DFT results

crystal, space group, system, theory, remark, calculated band gap [eV]
Co4PdNi (11-20) surface, P-6m2, t_film = 7.6 Å, hybrid DFT (HSE06), -, 0.00
FePtCu (110) surface, Imm2, t_film = 8.6 Å, hybrid DFT (HSE06), -, 0.00
CoCu5, Pm, -, DFT (PBEsol), -, 0.00
YPd6Bi, P4/mmm, -, rSCAN, -, 0.00
TaRh3, -, "slab model of the (0001) surface, ~11 Å thick, outermost Rh replaced by Ni", hybrid DFT (HSE06), -, 0.00
CsCl-type YRh, -, -, DFT (PBEsol), -, 0.00
Mg4Ag3, I4/mmm, -, hybrid DFT (HSE06), -, 0.00
CsRbCd2SbAs, Imm2, -, vdW-DF-cx, -, 0.00
PdFeOTe, P4/nmm, -, HISS, -, 0.00
ScPdP, P-62m, -, hybrid DFT (HSE06), -, 0.00
Zr2Rh2Ag, P4/mbm, -, DFT (PBEsol), -, 0.00
CaY2As2, P4/mbm, "(100) surface, 7.8 Å film", r2SCAN+D3(BJ), doubtful: the gap is so narrow that the bands may be crossed or inverted, 0.07